{"formula": "low-density amorphous InGaZnO4 (4.75 g/cm³)", "case": "O atom (neighbours In at 2.16 Å (which has 5 O), Zn at 2.18 Å (4 O), In at 2.24 Å (5 O), In at 2.26 Å (6 O)), defect-free melt-quenched model 1, after rearrangement to a lower-energy configuration, 1 eV broadening, energies calibrated against the measured peak of ZnO", "xc": "LAK with a full core hole on r2SCAN geometries", "remark": "such values missed their lab check; a learned potential made the glass", "oxygen K-edge photoabsorption onset (defined by σ reaching 0.25 Mb) [eV]": 530.96, "E_centroid (O K-edge XAS, 528–548 eV) [eV]": 537.99, "photon energy of the 1st of 3 absorption maxima at the oxygen K edge [eV]": 532.4, "E_peak (O K-edge XAS, 2nd of 3 peaks) [eV]": 537.5, "E_peak (O K-edge absorption, peak 3 of 3) [eV]": 544.1}